HSE gives LiO8 (C2) (remark: doubtful: it relaxed to a cell whose proportions differ from the given one's by over 8%) a density of states within about 0.2 eV of the Fermi level of 0.177 states/eV per atom.
AM05 gives intermetallic NbPt3 (Pm-3m) a density of states within about 0.2 eV of the Fermi level of 1.381 states/eV per atom and a mean Fermi velocity of 2.482 10⁵ m/s.
MS1 predicts that scandium nickel germanide (Sc2Ni2Ge) (Immm) ((010) plane strained biaxially by +1%) has a density of states within about 0.2 eV of the Fermi level of 0.673 states/eV per atom.
GGA-PBEsol gives SnTi2CGe2 (I-4m2) a density of states within about 0.2 eV of the Fermi level of 0.532 states/eV per atom, a shear modulus (Hill average) of 13.82 GPa, a Young's modulus (Hill average) of 39.40 GPa, an elastic constant C11 of 98.30 GPa, an elastic constant C12 of 79.20 GPa and an elastic constant C13 of 85.75 GPa.
GGA-PBEsol gives V3Pd2 (I4/mmm) a density of states within about 0.2 eV of the Fermi level of 0.903 states/eV per atom, a shear modulus (Hill average) of 62.09 GPa, a Young's modulus (Hill average) of 168.8 GPa, an elastic constant C11 of 265.6 GPa, an elastic constant C12 of 170.4 GPa and an elastic constant C13 of 171.3 GPa.
vdW-DF-cx predicts that Ga3AlN3As (Pm) ((001) plane strained biaxially by +1.2%) has a density of states within about 0.2 eV of the Fermi level of 0.047 states/eV per atom.
OFR2 predicts that 2H-Au ([11-20] axis strained uniaxially by -1%) has a density of states within about 0.2 eV of the Fermi level of 0.291 states/eV per atom and a mean Fermi velocity of 13.26 10⁵ m/s.
r²SCAN predicts that niobium vanadium boride (NbVB8) (C2/m) (under 12 GPa pressure) has a density of states within about 0.2 eV of the Fermi level of 0.292 states/eV per atom.
WC predicts that cubic Laves phase CaRh2 has a density of states within about 0.2 eV of the Fermi level of 1.123 states/eV per atom.
r²SCAN predicts that TiAu2Al (Fm-3m) (on the lattice of TiAu2In) (remark: doubtful: the average over energy may be far from the value at the Fermi level itself, and can even change the other way) has a density of states within about 0.2 eV of the Fermi level of 0.512 states/eV per atom.
r²SCAN predicts that magnesium scandium zirconium nitride (MgScZr2N) (P4/mmm) (at the lattice parameters of MgScTi2N) has a density of states within about 0.2 eV of the Fermi level of 0.408 states/eV per atom, a Drude plasma energy (mean over directions) of 4.366 eV, a Drude plasma energy (in the basal plane) of 4.214 eV, a Drude plasma energy (along c) of 4.656 eV, a resistivity times mean free path, ρλ (mean over directions) of 14.14 10⁻¹⁶ Ω m² and a resistivity times mean free path, ρλ (in the basal plane) of 15.44 10⁻¹⁶ Ω m².
r²SCAN gives intermetallic MgY2Ir2 (Immm) (under 1.5 GPa pressure) a density of states within about 0.2 eV of the Fermi level of 0.447 states/eV per atom.
TM predicts that TiSTe (P-3m1) ((0001) plane strained biaxially by -4.5%) has a density of states within about 0.2 eV of the Fermi level of 0.502 states/eV per atom.
rMS-RPBEl gives rhombohedral BaBiO3 ([0001] axis strained uniaxially by -0.8%) a density of states within about 0.2 eV of the Fermi level of 0.079 states/eV per atom, an energy relative to the unstrained cell of 0.498 meV/atom and a uniaxial stress, positive in tension of -0.967 GPa.
r²SCAN predicts that TaAuNi2 (I4/mmm) (on the lattice of TaRhNi2) has a density of states within about 0.2 eV of the Fermi level of 0.719 states/eV per atom, a mean Fermi velocity of 2.713 10⁵ m/s and a largest spin moment on one atom of 0.000 μB.
GGA-PBEsol predicts that Nb2TiSiC4 (P3m1) (+3% shear deformation between [1-100] and [0001]) has a density of states within about 0.2 eV of the Fermi level of 0.408 states/eV per atom, an energy relative to the unstrained cell of 2.091 meV/atom and a shear stress of 1.886 GPa.